[DFT (r2SCAN)] tetragonal CaCuAlGe2 (I-4m2): electric field gradient (EFG) Vzz at calcium nuclei = 0.40 ×10²¹ V/m², asymmetry parameter of the electric field gradient at Ca = 0.00, abs(CQ) for Ca = 0.398 MHz, frequency of the uppermost Ca NQR line = 0.085 MHz, electric field gradient (EFG) Vzz at copper nuclei = -1.36 ×10²¹ V/m², asymmetry parameter of the electric field gradient at Cu = 0.00
[r2SCAN+SOC] KSr2IO6 (P21/c): energy separation of the spin-split valence bands = 0.00 meV, valence-band spin-splitting constant = 0.00 eV Å, spin splitting of the conduction band = 0.00 meV, coefficient α of the linear-in-k spin splitting in the conduction band = 0.00 eV Å